AlVO4 [P-1] (temperature: 800) was studied in PET-MAD corrected by r2SCAN, by classical dynamics at 300 K, where its linear thermal expansion at 300 K in dynamics under a potential corrected by DFT equals 6.2 10⁻⁶/K.

TiAlCsO4 [#216] (temperature: 1200) was studied in PET-MAD corrected by r2SCAN, by classical dynamics at 300 K, where its linear thermal expansion at 300 K in dynamics under a potential corrected by DFT equals -2.4 10⁻⁶/K.

W2CuTmO8 [#2] (temperature: 1200) was studied in PET-OMat corrected by r2SCAN, by classical dynamics at 300 K, where its linear thermal expansion at 300 K in dynamics under a potential corrected by DFT equals 2.5 10⁻⁶/K.

V2BeO6 [#96] was studied in PET-MAD corrected by r2SCAN, by classical dynamics at 300 K, where its linear thermal expansion at 300 K in dynamics under a potential corrected by DFT equals 23.7 10⁻⁶/K.